{"compound": "amorphous Si3N4 with 4.3 NH2 and 4.3 NH per nm²", "system": "reaction [C2H3O2]* + Mo(PhEt)2 → [C2H3O2]Mo(PhEt)* + PhEt (Mo(PhEt)2 = bis(ethylbenzene)molybdenum) at a full inhibitor layer of acetic acid (bound by AcOH + NH2* → C2H3O2* + NH3; 4.3 per nm²), 1.16 nm² cell", "method": "rev-vdW-DF2//r²SCAN+rVV10", "remark": "not checked against measurements; its edge-sharing tetrahedra may be unusually reactive; one patch of a glass that a learned potential made; the slab has a lower form", "reaction energy from the separated reactants to the adsorbed products [eV]": 0.88, "reaction energy including product desorption, relative to the separated reactants [eV]": 0.45}
{"compound": "cleavage of the Si–Si bond in the Si cluster model Si(SiH3)2(OH)-SiH3 by aqueous HF2⁻", "system": "plus 2 explicit H2O, etchant conc. 1 M, proceeding associatively", "method": "PBE0-D3(BJ)/SMD//B3LYP-D4", "remark": "this method missed its lab check; in ωB97M-V/SMD it lies below a neighboring minimum, so is no barrier from that side", "G(TS3, H transfer) − G(isolated reactants) at 25 °C [kJ mol⁻¹]": 64.9}
{"compound": "amorphous 1:3:2 indium-gallium-zinc oxide", "system": "Zn atom (bonded to 4 O; 3.90 Å from the defect) at an O vacancy (charge +2; the missing O was bonded to 1 In, 1 Ga and 2 Zn; nearest metals In at 2.4 Å, Zn at 2.5 Å, Zn at 2.8 Å, Ga at 3.0 Å and Ga at 3.3 Å)", "method": "HSE06 on r²SCAN geometries", "remark": "such values missed their lab check; a learned potential made the glass", "zinc-67 quadrupolar coupling C_Q [MHz]": 23.4}
{"compound": "gas-phase dissociative electron attachment e⁻ + SnMe3(SiH3) → SnMe2(SiH3)⁻ + CH3", "method": "PBE0-D3(BJ)//ωB97X-D3(BJ)", "remark": "not checked against measurements", "thermochemical threshold at 0 K [eV]": 0.98}
{"compound": "Mo(110), with half a layer of O in threefold hollows (2×1)", "system": "Mo atom (bonded to 2 O and 2 Cl, and to O and Mo of the surface) of intact adsorbed MoO2Cl2, coverage 0.89 per nm²", "method": "r²SCAN ΔSCF on r²SCAN+rVV10 geometries", "remark": "its lab check passed, but had no case like this; partly dissociated, with a bond stretched by over 18%; less sure for a transition metal in a compound", "Mo 3d5/2 core-level binding energy relative to EF (calibrated against one experimental peak) [eV]": 229.84, "Mo 3d5/2 relative binding energy (substrate line set to zero) [eV]": 1.95, "Mo 3d5/2 CLS in the initial-state approximation, relative to the substrate peak [eV]": 2.19, "final-state contribution to the Mo 3d5/2 core-level shift relative to the substrate peak [eV]": -0.24}
{"compound": "gas-phase dissociative ionization e⁻ + ScH(vinyl)2 → ScH(vinyl) + C2H3⁺ + 2 e⁻", "method": "CCSD(T)//ωB97X-D3(BJ)", "remark": "not checked against measurements", "thermochemical threshold at 0 K [eV]": 12.34}
{"compound": "amorphous 4:1:1 indium-gallium-zinc oxide", "system": "O atom (bonded to 4 In; 2.63 Å from the defect) at an O vacancy (charge +2; the missing O was bonded to 3 In and 1 Zn; nearest metals Zn at 2.1 Å, In at 2.4 Å, In at 2.7 Å, In at 2.8 Å and Ga at 3.2 Å)", "method": "DFT-r2SCAN", "remark": "such values missed their lab check; a learned potential made the glass; includes a lasting rearrangement of the glass", "¹⁷O quadrupole coupling C_Q (eQV_zz/h) [MHz]": -2.78, "EFG asymmetry parameter η": 0.73}
{"compound": "amorphous Al2O3 on amorphous InGaZn4O7", "system": "O atom (bonded to 1 H at 0.98 Å and 2 Al at 1.82 to 1.91 Å; bonded to the added H; 1.8 Å into the amorphous Al2O3 from the interface) at an O vacancy with added 2 H (charge +4; 1.6 Å into the amorphous Al2O3 from the interface) in a stack", "method": "HSE06 ΔSCF", "remark": "atoms' shifts narrowly missed their lab check; one small model of the interface; includes a wider rearrangement of the stack; atoms move off their sites; the passivant doesn't stay bonded at the defect", "O 1s chemical shift relative to the same atom in the absence of the defect [eV]": 4.36}
{"compound": "iridium (Ir)", "space_group": "Fm-3m", "system": "self-supporting film (orientation (110), thickness 1.09 nm), 8 monolayers", "method": "RPBE on rescaled r²SCAN geometries", "remark": "a lower magnetic state may have been missed; functionals differ widely on its moments", "largest local magnetic moment on any atom [μ_B]": 0.00}
{"compound": "amorphous 1:1:2 indium-gallium-zinc oxide", "system": "Zn atom (bonded to 3 O; to 4 O without the defect; 1.74 Å from the defect) at an O vacancy (charge 0; the missing O was bonded to 1 In, 1 Ga and 2 Zn; nearest metals Ga at 1.7 Å, Zn at 1.7 Å, In at 1.8 Å, Zn at 2.3 Å and In at 3.4 Å)", "method": "HSE06 on r²SCAN geometries", "remark": "such values missed their lab check; a learned potential made the glass", "zinc-67 quadrupolar coupling C_Q [MHz]": -19.3}
{"compound": "gaseous SeEtF", "system": "name: ethylfluoroselenium", "method": "binary-encounter-Bethe (BEB) theory on Hartree-Fock orbitals with an ωB97M-V threshold", "remark": "not checked against measurements", "σ_ion (total, electron impact, 10 eV) [Å²]": 0.228, "σ_ion (total, electron impact, 12 eV) [Å²]": 0.652, "σ_ion (total, electron impact, 15 eV) [Å²]": 1.50, "σ_ion (total, electron impact, 20 eV) [Å²]": 3.46, "σ_ion (total, electron impact, 30 eV) [Å²]": 6.57, "σ_ion (total, electron impact, 50 eV) [Å²]": 9.29}
{"compound": "aqueous-phase [Au(C3H4N2)(H2O)3]3+", "system": "square planar, singlet, ligand bound by 1 ring N, protonated at ring N; ligand, in any protonation state: imidazole", "method": "B3LYP-D4/C-PCM with no outer waters", "r(O–H) for the most positive H [Å]": 0.982, "ZPE [kJ mol⁻¹]": 401.4, "Au coordination number": 4}
{"compound": "fluorine-terminated bixbyite-type In2O3(111) with a F surface density of 3.4 nm⁻²", "system": "reaction In(acac)2* + F* + Hacac(g) → In(acac)3* + HF(g) at a top In atom (originally bonded to 3 O and 3 F), A = 1.78 nm² per surface cell", "method": "RPBE//r²SCAN+rVV10", "remark": "not checked against measurements; a state may be metastable", "ligand uptake energy (negative = exothermic) [eV]": 2.02}
{"compound": "Si4O5N2 on Si(001)", "system": "Si dangling bond (backed by three Si, a centre of the Pb family) near the interface, 0.9 Å into the Si from interface 1, total charge 0, reaction: Si• + H2 → Si-H + H", "method": "r²SCAN + harmonic transition-state theory", "remark": "one path at one site in one model; the released atom ends up bonded, not free; only H's modes are counted; no tunnelling; the same calculation in HSE06 missed its lab check", "KIE (kH/kD) of the reverse reaction at 125 °C": 3.0, "KIE (kH/kD) of the reverse reaction at 400 °C": 2.0}
{"compound": "aqueous-phase Si–O bond scission by HF + H3O⁺ in the SiO2 model cluster Si(OH)3-OSiF3", "system": "associative reaction path, 1 M etchant as a preformed complex, 3 added explicit waters", "method": "ωB97M-V/C-PCM//B3LYP-D4", "remark": "this method missed its lab check; the change with temperature is unreliable", "log₁₀(k_TST/s⁻¹) per bond (80 °C, [preassociated etchant] = 1 M)": 2.6}
{"compound": "the gas-phase ion-pair formation e⁻ + GeMe(OH)2 → Ge(OH)2⁺ + CH3⁻ + e⁻", "method": "PBE0-D3(BJ)//ωB97X-D3(BJ)", "remark": "not checked against measurements", "thermochemical threshold at 0 K [eV]": 10.72}
{"compound": "InGaZnO4 (R3m) with F on 2.78% of the O sites (1.4×10²¹ cm⁻³)", "system": "crystal with Ga and Zn in separate layers, periodic array of neutral dopants, site beside 1 Ga and 3 Zn, at the undoped r2SCAN lattice, site symmetry m, no spin-orbit coupling", "method": "HSE06 on r²SCAN geometries", "remark": "not checked against measurements; another form is close in energy, and other methods may prefer it", "rms electron–impurity matrix element times supercell volume at momentum transfer 0.73 Å⁻¹, 1.51 eV from the band edge [eV Å³]": 14}
{"compound": "the reaction SiHI2* → SiHI* + I* on Si-terminated TaSi2(10-12)", "method": "harmonic transition-state theory on optB88-vdW//rev-vdW-DF2", "remark": "the same calculation in rev-vdW-DF2 missed its lab check on barriers; no saddle, as the path falls straight to the products", "log10 of the rate constant of the forward reaction in s⁻¹ at 200 °C": 10.4, "log10 of the rate constant of the forward reaction in s⁻¹ at 300 °C": 10.7, "log10 of the rate constant of the forward reaction in s⁻¹ at 400 °C": 10.9}
{"compound": "gas-phase reaction GeHEt3 → GeEt3 + H", "method": "PBE0-D3(BJ)", "BDE_298 [kJ mol⁻¹]": 343.3, "reaction entropy change at 298 K, 1 bar [J/(mol K)]": 120}
{"compound": "rearranged form of amorphous SiO2 with F", "system": "one impact of a neutral 15 eV Ar atom, incident along the normal, aimed at a point 0.1 Å from the middle of the widest gap between the top atoms, on a line that passes 1.84 Å from F 0.5 Å below the top and 1.56 Å from O 1.2 Å below the top, slab at 0 K, at the moment of the greatest force on the projectile", "method": "r²SCAN molecular dynamics", "remark": "one trajectory, not a mean; a learned potential made the glass", "F_projectile [eV/Å]": 12.0, "d(projectile–nearest O) [Å]": 1.92, "signed depth of the projectile from the uppermost host atom (positive downward) [Å]": 2.36}
{"compound": "N at the symmetric [1-100] tilt grain boundary with (11-21) boundary plane in hcp Ru", "system": "A = 0.84 nm² per solute", "method": "DFT-r2SCAN", "remark": "only its sign was checked against measurements; the host has moments that may be an artifact", "Rice-Wang change in work of separation per solute atom, solute at its most stable site on either fracture surface (negative if embrittling) [eV]": -2.17, "segregation-induced change in ideal work of fracture per unit area, solute at its most stable site on either fracture surface [J m⁻²]": -0.42}
{"compound": "NbF⁻ formation by electron attachment to gas-phase NbFCl with loss of a neutral chlorine atom", "method": "B2GP-PLYP-D3(BJ)//ωB97X-D3(BJ)", "remark": "not checked against measurements; a ground state's spin is unsure", "thermochemical threshold at 0 K [eV]": 4.34}
{"compound": "Cu2O(100) model of the Cu native oxide, with 5.6 bridging OH sites per nm²", "system": "tetraisopropoxohafnium adsorbed, slab cell with a surface area of 1.43 nm²", "method": "HSE06-D3(BJ)//r²SCAN+rVV10", "remark": "not checked against measurements; crowded by its periodic images; includes a rearrangement of the surface", "molecular adsorption energy (negative if bound) [eV]": -1.74}
{"compound": "hexagonal boron nitride", "system": "substitutional Be impurity at the B site (Be_B)", "method": "r²SCAN+rVV10", "no. of unpaired electrons for defect charge 0": 1, "no. of unpaired electrons for defect charge -1": 0.0}
{"compound": "nitrogen-doped 2H-WSe2 (P63/mmc) at a doping concentration of 2.0×10²¹ cm⁻³ (6.25% of Se sites)", "system": "layered crystal in bulk form, neutral dopant superlattice, r2SCAN+rVV10 cell parameters of the undoped host, SOC excluded", "method": "HSE06 on r²SCAN+rVV10 geometries", "remark": "not checked against measurements; its carriers are neither clearly free nor bound", "ΔEC on doping (host-core aligned) [eV]": 0.177, "Bloch character retained by the conduction band edge [%]": 84, "percentage contribution of nitrogen to the conduction band minimum (CBM) [%]": 0.6}
{"compound": "aqueous cleavage of the Si-O bond of Si(OH)3-OSO2OH (a cluster model of SiO2 in sulfuric acid) by water", "system": "3 additional explicit water molecules, pure water, associative mechanism", "method": "r²SCAN-D4/SMD//B3LYP-D4", "remark": "this method missed its lab check", "ΔG(separated reactants → reactant complex) at 25 °C [kJ mol⁻¹]": -46.7, "G_rel of the 1st TS (forming Si–O bond, 25 °C, zero at separated reactants) [kJ mol⁻¹]": -21.8, "free energy ΔG of the reaction intermediate referenced to infinitely separated reactants (adduct, 25 °C) [kJ mol⁻¹]": -25.3, "free energy of the second transition state (Si–O bond breaking and hydrogen transfer) with respect to the isolated reactants at 25 °C [kJ mol⁻¹]": -10.7, "G_rel of the product complex (25 °C, reference: infinitely separated reactants) [kJ mol⁻¹]": -54.2}
{"compound": "a-HfO2 with a surface OH coverage of 6.7 per nm²", "system": "reaction O-H* + Hf(NMe2)4 → O-Hf(NMe2)3* + HNMe2 (Hf(NMe2)4 = tetrakis(dimethylamido)hafnium) at a full inhibitor layer of pyrrole (bound by pyrrole + OH* → C4H4N* + H2O; 3.3 per nm²), supercell area 1.19 nm², p_gas = 10 Pa", "method": "transition-state theory on rev-vdW-DF2//r²SCAN+rVV10", "remark": "not checked against measurements; an unconfirmed saddle; one patch of a glass that a learned potential made; with estimated vibrations", "Arrhenius parameter Ea for the rate constant from the adsorbed state at 250 °C [eV]": 1.07, "log10 k_fwd (k_fwd in s⁻¹, adsorbed reactant) at 250 °C": -2.6, "log10 kr (reverse reaction, kr in s⁻¹) at 250 °C": 12.2, "log10 of the reactive sticking probability at 250 °C": -14.7}
{"compound": "ditungsten carbide (W2C)", "space_group": "P-31m", "system": "interstitial Ti diffusion", "method": "optB86b-vdW on r²SCAN geometries", "remark": "not checked against measurements", "Em (3D) [eV]": 1.36, "E_sol of Ti at the highest saddle point (μ_Ti = E_bulk) [eV]": 5.27}
{"compound": "Gd,Sc-codoped polar orthorhombic (Pca2_1) Hf0.5Zr0.5O2 with Gd on 3.12% and Sc on 3.12% of the cation sites and compensating vacancies on 1.56% of the O sites", "system": "0 GPa, Hf15Zr15GdScO63 quasirandom supercell, single configuration, single domain, 1-axis on the long axis, 3-axis on the polarization vector as defined from cubic fluorite", "method": "r²SCAN+rVV10", "remark": "not checked against measurements", "piezoelectric tensor element e33 [C/m²]": -1.47, "piezoelectric tensor element e31 [C/m²]": -1.26, "piezoelectric tensor element e32 [C/m²]": -1.68, "piezoelectric tensor element e15 [C/m²]": -0.16, "piezoelectric tensor element e24 [C/m²]": 0.64}
{"compound": "gaseous AlH2(dmap)", "system": "10 Pa in 100 Pa of N2, dmap: 1-dimethylamino-2-propoxide", "method": "unimolecular rate theory on r²SCAN-D4//PBE0-D3(BJ)", "remark": "the same calculation in ωB97M-V missed its lab check on main-group rates", "log10 k_uni (k_uni in s⁻¹, summed over all one-step decomposition channels) at 100 °C": -16.2, "log10 k_uni (k_uni in s⁻¹, summed over all one-step decomposition channels) at 200 °C": -9.9, "log10 k_uni (k_uni in s⁻¹, summed over all one-step decomposition channels) at 300 °C": -5.5, "log10 k_uni (k_uni in s⁻¹, summed over all one-step decomposition channels) at 400 °C": -1.9, "decomposition temperature at a total one-step unimolecular rate of 0.01 s⁻¹ [°C]": 395}
{"compound": "clean NiSi(010) slab (Miller indices referred to the Pnma cell with b shortest)", "system": "surface Ni atom (bonded to H and 4 Si, and to Si of the adsorbate; 0.2 Å above the adsorbate-free surface's top heavy atom) beside reacted trisilylamine (split into H7NSi3 (on Ni and Si), H (on Si) and H (on Ni)), surface concentration Γ = 0.89 nm⁻²", "method": "r²SCAN+rVV10", "remark": "the thin slab distorts; the surface is metastable, as it has a lower form; other products may be lower", "length of the Ni–H bond [Å]": 1.52, "smallest bonded Ni–Si distance [Å]": 2.26, "largest bond length d(Ni–Si) [Å]": 2.38, "distance from surface Ni to the bonded Si atom of the adsorbate [Å]": 2.23}
{"compound": "tetragonal (P42/nmc) phase of HfO2 doped with Ca on 3.12% of cation sites, with 1.56% of the O sites vacant for charge compensation", "system": "Hf31CaO63 SQS supercell, one configuration, matched to the polar phase's (001) plane at -3% biaxial strain, own lowest-energy orientation", "method": "r²SCAN+rVV10", "remark": "this method missed its lab check", "energy relative to the polar orthorhombic Pca2_1 film [meV per formula unit]": 30.2}